HSE run on monoclinic hafnium oxide (space group P21/c, monoclinic), defect pair of a C-for-O substitution and the H interstitial (C_{O}–H_{i}), charge 0, spin 1/2, on the O site with 3 Hf at a mean 2.08 Å, about C1 symmetry, nucleus: O with 4 Hf at 2.16 to 2.28 Å, 2.88 Å from the atom with the most spin (remark: this charge is never the stable one) finished: smallest-magnitude principal value of the ¹⁷O hyperfine tensor = -6.95 MHz, oxygen-17 hyperfine interaction tensor eigenvalue with the middle absolute value = -7.04 MHz, ¹⁷O A-tensor eigenvalue of largest magnitude = -17.1 MHz, core-polarisation term of the isotropic ¹⁷O HFCC = 2.44 MHz
HSE run on α-quartz silica, missing Si atom (VSi), charge -1, spin 1/2, about C1 symmetry, nucleus: O with 1 Si at 1.64 Å, with the most spin (remark: this charge is never the stable one) finished: smallest-magnitude principal value of the ¹⁷O hyperfine tensor = 91.3 MHz, oxygen-17 hyperfine interaction tensor eigenvalue with the middle absolute value = 93.7 MHz, ¹⁷O A-tensor eigenvalue of largest magnitude = -303 MHz, core-polarisation term of the isotropic ¹⁷O HFCC = 110 MHz